Computed values

[optB88-vdW] HgSb2Se2Cl2 (space group No. 12), +0.8% (001) biaxial strain: total energy per atom referenced to zero strain = 0.495 meV per atom, mean biaxial stress (tension positive) = 0.344 GPa